Calculated properties

Crystal & Symmetry & Case & Method & Near-Fermi-level density of states (DOS, window half-width ≈ 0.4 eV) [states/eV per atom] \\
\hline
monoclinic Ag$_{5}$HgSn$_{2}$ & Pm, monoclinic & arsenic-for-tin substitution (AsSn) (site 1 of 2), 1 in 8 & r2SCAN & 0.260 \\